r²SCAN+rVV10 gives the Ta₃N₅(110) (Cmcm)/Cu₂ZnSnS₄(100) (I-4) interface a minimum distance across the interface d_min of 1.73 Å.

r²SCAN+rVV10 gives I4/mcm Cr5B3(001) on Fm-3m Au(111), fit 3 a separation work of 3.73 J m⁻², a minimum distance across the interface d_min of 2.55 Å and a contact potential of -0.703 eV.